First-principles data

WOCl4 adsorbed on bare CoSi2(111), ending in a Si-Co-Si trilayer, coverage 0.91 per nm², intact by vdW-DF2 (remark: partly dissociated, with a bond stretched by over 18%; at best metastable, as a reacted form is lower in r2SCAN+rVV10) → shortest bond from adsorbate W to surface Si 2.59 Å
MgO (Fm-3m), Li on Mg's site next to interstitial H, charge -1, spin 1/2, about C3v symmetry, nucleus: Mg with 1 H at 1.97 Å and 6 O at 2.10 to 2.14 Å, 1.97 Å from the atom with the most spin, mean of 3 alike by r2SCAN on HSE06 geometries (remark: this charge is never the stable one; the isotropic part lacks core polarization) → isotropic ²⁵Mg hyperfine coupling a 2.56 MHz, axial ²⁵Mg hyperfine coupling b (A∥ = a + 2b) -0.56 MHz
c-Si, complex formed by a substitutional Au dopant and the Mn interstitial, charge -1, spin 5/2, about C3v symmetry, nucleus: Si with 3 Si at 2.33 to 2.39 Å, 1 Au at 2.43 Å and 1 Mn at 2.76 Å, 2.76 Å from the atom with the most spin, mean of 3 alike by PBEsol on HSE06 geometries (remark: not a gapped ground state in this method; sensitive to the k-mesh) → net spin on the atom (in its Voronoi cell) 0.072 electrons
pristine Ru(0001) slab, band of the symmetric Ru-Mo stretch of Mo bonded to three Cl and four Ru (mixed with the motion of the slab's own bonds; Mo-Cl stretch of Cl bonded to Mo and Ru; one mode per cell) at the reacting site after the step MoCl4* → MoCl3* + Cl* (earlier: MoCl5 dissociates at its bond to Cl), cell area 1.0 nm² by rev-vdW-DF2 (remark: not checked against measurements; the product may have lower forms) → infrared intensity (per cell, field normal to the surface) 0.0 km/mol